* tetragonal NiMnYGe2 [I-4m2, No. 119], (100) surface, film thickness 6.0 Å: HSE06 magnetization M 0.89 μB/atom
* CoPd4Al5 [P4/mmm], (101) surface, 11.6 Å film: r2SCAN magnetization M 0.07 μB/atom
* orthorhombic Ni5Ir [Amm2, No. 38]: PBEsol magnetization M 0.61 μB/atom
* monoclinic NbCrCa2O6 [P21/c, No. 14], (010) surface, film thickness 8.2 Å: r2SCAN+rVV10 (remark: not the ground state) magnetization M 0.30 μB/atom
* orthorhombic MnInF3 [Ama2, No. 40], (100) surface, film thickness 4.1 Å: PBEsol (remark: not the ground state) magnetization M 1.00 μB/atom
* cubic VCo [Pm-3m, No. 221], (110) surface, film thickness 10.1 Å: r2SCAN (remark: doubtful) magnetization M 0.50 μB/atom
* tetragonal NiIr2Fe [I-4m2, No. 119]: r2SCAN magnetization M 0.96 μB/atom
* CrBO4 [I-4]: r2SCAN magnetization M 0.17 μB/atom
* tetragonal Rh4Cr [I4/m, No. 87]: v2-sregTM magnetization M 0.34 μB/atom
* Rh2CoRu5Ni4 [Cm]: SOGGA magnetization M 0.21 μB/atom
* Nb2CrMn [Fm-3m], (110) surface, 10.8 Å film: PBEsol+SOC magnetization M 0.37 μB/atom
* trigonal MnAgSe2 [P-3m1, No. 164], (11-20) surface, film thickness 3.8 Å: r2SCAN magnetization M 1.00 μB/atom
* monoclinic CrAsS4 [C2/m, No. 12]: rVV10 magnetization M 0.49 μB/atom
* trigonal VMg2I6 [P-31m, No. 162], freestanding sheet, 2L: r2SCAN+D3(BJ) magnetization M 0.33 μB/atom
* La2ZnRhO6 [P21/c]: r2SCAN magnetization M 0.10 μB/atom
* orthorhombic Mn2CrSrF8 [Cmmm, No. 65], (100) surface, film thickness 3.5 Å: r2SCAN+rVV10 (remark: not the ground state) magnetization M 1.13 μB/atom